First-principles data

Compound & System & Method & Remark & Average M–F_2c bond length on the negative polar face [angstrom] & avg. F Bader charge (bound to 2 cations, negative polar face) [e] & Average M–O_2c bond length on the negative polar face [angstrom] & avg. O Bader charge (bound to 2 cations, negative polar face) [e] & Average M–O_3c bond length on the negative polar face [angstrom] & avg. O Bader charge (bound to 3 cations, negative polar face) [e] \\
\hline
vacuum-separated HfO2 (111) slab containing 10 cation planes and constructed from the non-centrosymmetric orthorhombic structure (space group Pca2_1) & polar c axis, F⁻ adsorption on the positive face and F-for-O substitution on the negative face, 1 of each per 45 Å² surface cell & r²SCAN+rVV10 & not checked against measurements & 2.16 & -0.78 & 1.99 & -1.26 & 2.14 & -1.33 \\